Calculated properties

[PBEsol] Ba2AlGaSn2H2 in P3m1, 1 + 1 superlattice: volume = 23.4 Å³/atom
[PBEsol] Sr2Ag2PBi in P3m1: volume = 25.9 Å³/atom
[LDA] bismuth trioxide in P-3m1 (remark: doubtful: it includes the strain energy of another functional's geometry): energy of formation = -1.39 eV/atom; vs measured: Bi2O3 (P21/c): formation enthalpy -573.9 kJ/mol, or -1.19 eV/atom
[PET-OMat-S (machine-learned potential)] intermetallic Ir2Rh4Al3Ga3 in Pmmm, 1 + 1 superlattice: bulk modulus = 194 GPa
[r2SCAN] LiMgYAg in I-4m2, 3 + 3 superlattice: energy of formation = -0.09 eV/atom
[AM05] Cu2As2SeS in Pmc21, 1 + 1 superlattice: density of states within about 0.4 eV of the Fermi level = 0.101 states/eV per atom
[PBEsol] hafnium vanadium nickel germanide (HfVNi2Ge2) in Pmm2, 1 + 1 superlattice: net moment = 0.04 μB/atom
[HSE06] intermetallic TaRhCuPt3 in R3m: energy of formation = -0.31 eV/atom
[r2SCAN] nickel iridium germanide (NiIrGe2) in P21/c, 2 + 2 superlattice: density = 11.36 g/cm³, mean distance to the nearest neighbour = 2.398 Å, lattice constant a = 6.850 Å, lattice constant b = 6.117 Å, lattice constant c = 5.528 Å, β of the conventional cell = 90.22 °
[PBEsol] Pd6SnPb in R-3m, 2 + 2 superlattice: energy of formation = -0.42 eV/atom
[rev-vdW-DF2] zirconium titanium telluride (ZrTiTe4) in C2/m: density of states within about 0.4 eV of the Fermi level = 0.469 states/eV per atom
[PBEsol] barium strontium sulfide (BaSrS6) in Pc, 2 + 2 superlattice (remark: doubtful: the cells may differ in a second way, such as a distortion that only some of them made, so their differences needn't come from the stated change): computed band gap = 1.05 eV
[r2SCAN] MoRuCo in P63/mmc: volume = 13.0 Å³/atom
[r2SCAN] gadolinium rhodium carbide (GdRh3C) in Pm-3m: density of states within about 0.4 eV of the Fermi level = 0.256 states/eV per atom, spin polarisation near the Fermi level = 1.42 %, largest spin moment on one atom = 6.799 μB
[HSE06] YbNiPtAs2 in P4/mmm, 2 + 2 superlattice (remark: doubtful: it includes the strain energy of another functional's geometry): energy of formation = -0.73 eV/atom
[r2SCAN] Ru2BC in P-6m2, 4 + 4 superlattice: computed band gap = 0.00 eV
[SCAN] SiGeS4 in P-3m1, 1 + 1 superlattice: mean electron mass = 0.41 m_e
[r²SCAN+SOC] Sr2LiAgIn4Sn2 in Aem2, 2 + 2 superlattice: energy of formation = -0.47 eV/atom
[PBEsol] rubidium aluminum phosphide (RbAlP) in C2/m: mean electron mass = 0.42 m_e
[PBEsol] intermetallic Ta3Nb3Zn2 in R32, 1 + 1 superlattice: volume = 16.7 Å³/atom
[LDA] intermetallic InSnCu2 in P-6m2, 1 + 1 superlattice: density of states within about 0.4 eV of the Fermi level = 0.344 states/eV per atom
[BEEF-vdW] strontium dioxide in C2/c: mean electron mass = 1.20 m_e
[OFR2] intermetallic VCrW6 in Pmmm, 1 + 1 superlattice (remark: doubtful: it includes the strain energy of another functional's geometry): energy of formation = -0.01 eV/atom
[PBEsol] lithium titanium chromium selenide (Li2TiCrSe4) in P2/m (remark: doubtful: it includes the strain energy of another functional's geometry): energy of formation = -1.05 eV/atom
[HSE06] Th2SnPbS6 in P-1, 2 + 2 superlattice: energy of formation = -1.48 eV/atom
[BEEF-vdW] Mn2NiPdAl4 in Pmmm, 1 + 1 superlattice: volume = 13.3 Å³/atom
[PET-OMAD-S (machine-learned potential)] KNaCu2TeSe in P3m1, 1 + 1 superlattice: volume = 23.6 Å³/atom
[r²SCAN+SOC] intermetallic Ta4Nb2Mo3W3 in R-3m, 1 + 1 superlattice: density of states within about 0.4 eV of the Fermi level = 0.668 states/eV per atom
[SevenNet-0 (machine-learned potential)] intermetallic HfFeZn2Ag2 in P-4m2, 2 + 2 superlattice: shear modulus (Hill average) = 26.86 GPa, Young's modulus (Hill average) = 75.21 GPa, Poisson's ratio (Hill average) = 0.400, longitudinal speed of sound in a polycrystal = 4.123 km/s, transverse speed of sound in a polycrystal = 1.682 km/s, elastic Debye temperature = 220.8 K
[HSE06] In2AsP in P4/mmm, 3 + 3 superlattice (remark: doubtful: it includes the strain energy of another functional's geometry): energy of formation = -0.04 eV/atom
[SevenNet-0 (machine-learned potential)] lithium cobalt silicide (LiCo2Si) in Fm-3m: volume = 10.3 Å³/atom
[HSE06] Hf4ZnSn in P4/nmm, 2 + 2 superlattice: energy of formation = -0.20 eV/atom